First-principles data

1. SiGe in P3m1, at 2 GPa: DFT-PBEsol lowest optical phonon at the zone centre (negative if imaginary) 60.18 cm⁻¹
2. open-framework Si (Si24) in Cmcm: GFN1-xTB (tight binding) lowest optical phonon at the zone centre (negative if imaginary) 46.56 cm⁻¹
3. Fe2Ca3O6 in I4/mmm: rigid-ion Morse (force field) lowest optical phonon at the zone centre (negative if imaginary) 65.27 cm⁻¹
4. rock-salt zirconium nitride, ε_biax = +1.6% in the (001) plane: WC lowest optical phonon at the zone centre (negative if imaginary) 449.4 cm⁻¹
5. lanthanum scandate in C2/m: MACE-MPA-0 (machine-learned potential) lowest optical phonon at the zone centre (negative if imaginary) -148.2 cm⁻¹
6. orthorhombic germanium selenide, under biaxial strain of +2% in the (100) plane, other dimensions fixed: rVV10 lowest optical phonon at the zone centre (negative if imaginary) 22.30 cm⁻¹
7. GeI2, sheet: PET-OMAD-S (machine-learned potential) lowest optical phonon at the zone centre (negative if imaginary) 76.84 cm⁻¹
8. indium monosulfide, free-standing 2D crystal, under an in-plane biaxial strain of -0.75%: DFT-PBEsol lowest optical phonon at the zone centre (negative if imaginary) 41.73 cm⁻¹